## H_i in a-In-Zn-O (In:Zn = 2:1), sample #6, 168 atoms
DD-PBE0 results
remark: a learned potential made the glass; the activation energy is too high, to judge by measurements
migration energy for long-range transport measured from the global-minimum site, charge state +1: 1.11 eV

## GeSi3 (P-4m2), vanadium (V, which isn't a vacancy) on Ge's site, an ordered alloy
HSE06 results
remark: this method missed its lab check
highest stable charge q: 0.00 e
lower end of the stable charge-state range: -1 e

## a-Si3N4 surface bearing 4.3 NH2 groups and 4.3 NH groups per nm², reaction Hhfac → C5HO2F6* + H* (Hhfac = hexafluoroacetylacetone (enol)), A = 1.16 nm² per cell
optB88-vdW//r²SCAN+rVV10 results
remark: not checked against measurements; its edge-sharing tetrahedra may be unusually reactive; one patch of a glass that a learned potential made; the slab has a lower form
reaction energy with the products still adsorbed, referenced to the separated reactants: -1.55 eV

## a-In–Ga–Zn–O with cation ratio In:Ga:Zn = 1:4:1, Zn atom (bonded to 5 O; 3.82 Å from the defect) at an O vacancy holding two H (charge +2; as one H on metal and a hydroxyl; the missing O was bonded to 3 Ga; nearest metals Ga at 1.8 Å, Ga at 2.4 Å, Ga at 2.8 Å, Ga at 2.9 Å and Ga at 3.1 Å)
r2SCAN results
remark: not checked against measurements; a learned potential made the glass; without the cell's charged background, about 0.2 eV higher per unit of positive charge; with the core hole its sign may differ
initial-state zinc 1s core-electron binding energy minus its mean value in the film without defects: -0.44 eV
Zn 1s binding energy shift in the initial-state approximation, relative to the same atom without the defect: -0.05 eV

## the product complex of the gas-phase ligand exchange RuOF4 + AlH3 → RuH(O)F3 + AlH2F, singlet
ωB97M-V//ωB97X-D3(BJ) results
remark: not checked against measurements
relative enthalpy ΔH at 298 K (isolated reactants taken as zero): -343.4 kJ/mol

## the aqueous cleavage of the Ge-O bond of Ge(OH)3-OH by F⁻, 3 further explicit waters, etchant at 1 mol/L, associative path
ωB97M-V/SMD//B3LYP-D4 results
remark: this method missed its lab check; the change with temperature is unreliable
maximum Gibbs energy rise from the reactants or any minimum to a later transition state at 80 °C: 81.6 kJ/mol
log10(k_Eyring/s⁻¹) per bond at 80 °C with 1 mol/L etchant: 0.8

## hydrogen-terminated Si(001)-2×1 surface with one carbon atom just beneath the reaction site, reaction PH3(g) + H* → PH2* + H2(g) (exchange with a surface group; the two bonds swap partners) at a surface Si atom, A = 2.36 nm² per surface cell
r²SCAN+rVV10 results
remark: not checked against measurements
activation energy with respect to the adsorbed reactant: 2.03 eV
ETS relative to separated reactants: 1.82 eV
reverse barrier height with respect to the products in their adsorbed state: 2.08 eV
Ea,overall incl. desorption (largest energy increase from any state to a later one): 2.03 eV

## tetragonal (P42/nmc) Hf0.5Zr0.5O2 co-doped with Al on 6.25% and Si on 3.12% of the cation sites, with compensating vacancies on 1.56% of the O sites, σ = 0, single SQS configuration, Zr15Hf14Al2SiO63
r²SCAN+rVV10 results
remark: this method missed its lab check; the polar phase is strongly distorted; the tetragonal cell is distorted, and is tetragonal only on average
total energy relative to the ferroelectric orthorhombic phase (Pca21): -37.6 meV per formula unit

## amorphous InGaZnO4, O atom (bonded to 3 In; 2.97 Å from the defect) at an O vacancy holding two H (charge +2; as one H on metal and a hydroxyl; the missing O was bonded to 2 Ga and 1 Zn; nearest metals Ga at 2.0 Å, Zn at 2.1 Å, Ga at 2.5 Å, Ga at 3.1 Å and In at 3.4 Å)
LAK on r²SCAN geometries results
remark: such values missed their lab check; a learned potential made the glass
¹⁷O QCC (C_Q): 5.04 MHz

## gaseous 1,3,5-C6H3F3⁻, doublet, anion of: 1,3,5-trifluorobenzene
ωB97X-D3(BJ) results
remark: the ion is at best metastable
zero-point vibrational energy (ZPVE): 1.958 eV

## Ta-site Al in amorphous Ni50Ta50, mean across local environments, one per site
RPBE on r²SCAN geometries results
remark: not checked against measurements; a learned potential made the glass; only 2 sites gave a value; sites were chosen for an easy hop of the host's atom
solute–vacancy binding energy for an adjacent Ta vacancy (positive = attraction): 0.02 eV
jump barrier into an adjacent tantalum vacancy: 0.29 eV

## MoCo2B4 (Immm), r2SCAN structure, axes a < b < c
LAK results
areal ballistic conductance for transport normal to the (111) plane: 0.573 ×10¹⁵ S/m²

## loss of NH2 from gas-phase Ti(NH2)4⁺ to form Ti(NH2)3⁺
ωB97M-V//ωB97X-D3(BJ) results
remark: not checked against measurements
energy of dissociation at 0 K: 1.89 eV

## alpha-quartz SiO2 (P3221), F on O's site next to interstitial H, charge +1, spin 1/2, about C1 symmetry, nucleus: F with 2 Si at 1.73 to 1.79 Å, part of the defect, 3.77 Å from the atom with the most spin
r²SCAN on HSE06 geometries results
remark: this charge is never the stable one
spin density integrated over the atom's Voronoi cell: 0.000 electrons

## MoSi2, (4 3 -1) face, C11b structure, unreconstructed, vicinal to (110), second lowest-energy edge termination in PBEsol at midway chemical potentials, whose least coordinated atom is Si with 5 neighbours, with 1 more Si atom per period than the crystal and its terraces would have
LDA on rescaled PBEsol geometries results
remark: not checked against measurements
surface energy (chemical potentials midway between the pure elements' limits): 2.67 J m-2

## La on Zr's site in a stack of orthorhombic Hf0.5Zr0.5O2 between TiN(111) electrodes with 5.6 more O per nm², 5.2 Å from the electrode's outer plane at interface 1, in the orthorhombic Hf0.5Zr0.5O2, at a site bonded to 7 O, 6.3×10¹³ per cm²
HSE06 results
remark: one site in one model; run without spin
stable charge state for EF at the electrode Fermi level: -1 e
Bader electrons gained by the electrode from the defect: -0.45
La–O bond length, the shortest bond of the La atom: 2.3 Å
lanthanum Bader charge: 2.12 e

## the reaction cyclo[CH(O)CHCHCHCH]* → (Cp)* + O* on Ir(111)
harmonic transition-state theory on optB88-vdW//rev-vdW-DF2 results
remark: the same calculation in rev-vdW-DF2 missed its lab check on barriers
log10 kf(200 °C) in s⁻¹: 2.5
log10 kf(300 °C) in s⁻¹: 4.4
log10 kf(400 °C) in s⁻¹: 5.7
lg(k_rev/s⁻¹) at 300 °C, site-normalised, unit coverages: 0.3

## cubic BN, Zr_B defect, q = +1
PBEsol results
remark: from a small supercell, whose images affect the defect strongly
interatomic separation r(Zr-N) for the 4 N atoms closest to Zr: 1.90 Å
radial force constant kr between Zr and each of its 4 nearest N neighbours: 28.8 eV/Å²

## gaseous Os(PF3)5
ωB97M-V//PBE0-D3(BJ) results
electronic ground-state spin multiplicity: 1

## gas-phase dissociative ionization e⁻ + SiF(OEt) → SiF + OEt⁺ (rearranged) + 2 e⁻
r²SCAN-D4//ωB97X-D3(BJ) results
remark: not checked against measurements
minimum energy thermochemically required for the reaction at 0 K: 11.16 eV

## the gas-phase reaction W(C2H4)(CO)5 → W(CO)5 + C2H4
CCSD(T)//PBE0-D3(BJ) results
bond dissociation enthalpy, ΔH_298: 140.7 kJ/mol

## a-Ga2O3:H_i, charge +1, hydroxyl O bonded to Ga at 1.86 and 1.95 Å, next O at 2.25 Å from H
r2SCAN results
remark: a learned potential made the glass; this method's wavenumbers just missed their lab check
harmonic O-H stretching frequency: 3676 1/cm
r(O–H): 0.970 Å
net Bader charge of H: 0.60 e

## complexed product pair [SiF(OCH3)2(CH2CH2CH3)···Si(OCH3)(OSiH3)3] from the reaction of Si(OCH3)3(CH2CH2CH3) with SiF(OSiH3)3 in the gas phase, singlet; second reactant: a molecular model of a fluoride; surface modeled: silica
PBE0-D3(BJ)//ωB97X-D3(BJ) results
remark: not checked against measurements
relative enthalpy ΔH at 298 K (isolated reactants taken as zero): -35.6 kJ/mol

## Mo (110), bare, reaction MoCp2H2 → C10H11Mo* + H* (by C-H scission; MoCp2H2 = bis(cyclopentadienyl)dihydridomolybdenum) at a full inhibitor layer of bis(dimethylamino)dimethylsilane (bound by SiMe2(NMe2)2 → SiC6H17N2* + ½ H2; 2.0 per nm²), A = 1.54 nm² per cell
optB88-vdW//r²SCAN+rVV10 results
remark: not checked against measurements; the inhibitors move aside, over an unknown barrier; the top may be a constrained point on the way into the layer
ETS relative to the separated reactants: 0.87 eV
ΔETS, inhibited minus uninhibited surface, each at its best site: 3.42 eV

## Ge dangling bond (backed by three Ge) with added H near the interface of nitrided GeO2 on Ge(001), 0.9 Å deep in Ge, measured from interface 1
HISS results
remark: one site in one model; a lower structure may be missing; not checked against measurements
E_bind of H (isolated-atom reference, positive = stable against loss of the atom), same charge 0 with and without the atom: 3.15 eV
binding energy relative to an isolated H atom with the Fermi level at the Ge valence band maximum (positive = bound): 3.15 eV
energy gained on binding a free hydrogen atom when the Fermi level lies at germanium mid-gap: 2.95 eV
energy gained on binding a free hydrogen atom when the Fermi level lies at the conduction band minimum of germanium: 2.49 eV

## SiO2 film on the Si(001) substrate in model 2, Si atom (bonded to 4 O at 1.60 to 1.63 Å; 5.7 Å into the amorphous SiO2 from the interface) in a stack
HSE06 ΔSCF results
remark: atoms' shifts narrowly missed their lab check; one small model of the interface; the frozen core made Si's shifts 12% too large in test molecules; includes this model's interface dipole
Si 2p CLS vs. mean BE inside the Si: 4.18 eV

## Al3Li (Pm-3m), interstitial Al
PBEsol + transition-state theory with r²SCAN vibrations results
remark: the same calculation in r2SCAN missed its lab check on diffusion in compounds; its lowest form is Al on Li's site plus Li interstitial; the barrier is too low for transition-state theory; an unusually small prefactor, for which the harmonic approximation is untested
lg D of the migrating defect, D in cm² s⁻¹, 300 °C: -4.2

## oxygen vacancy near the a-Al2O3/a-In3GaZn2O8 interface, 0.4 angstroms inside the In3GaZn2O8 (amorphous) from interface 1
HISS results
remark: one site in one model; one charge is only metastable; the glass itself may hold the carrier; a lower structure may be missing; the same calculation in HSE06 missed its lab check
Et − Ev (+2/0), a-In3GaZn2O8: 3.60 eV

## the gas-phase ion-pair formation e⁻ + TaF5(NCMe) → TaF5⁻ + MeCN⁺ + e⁻, NCMe: acetonitrile
r²SCAN-D4//ωB97X-D3(BJ) results
remark: not checked against measurements
minimum energy thermochemically required for the reaction at 0 K: 11.61 eV

## O on Se's site beside O on Se's site in the same plane in free-standing monolayer 2H-WSe2
rev-vdW-DF2 results
q at EF = E_VBM + Eg/2: 0.00 e

## 180° ferroelectric domain wall lying in the (11-20) plane of wurtzite Al0.667Yb0.333N, armchair IDB, one randomly generated alloy supercell, N = 240 sites
r²SCAN+rVV10 results
remark: not checked against measurements
EDW: 229 mJ/m²

## gaseous InMe(NH2)2, name: diamido(methyl)indium
CCSD(T)//ωB97X-D3(BJ) results
remark: not checked against measurements; a structure keeps a stray imaginary mode
adiabatic ionisation potential (AIP): 8.23 eV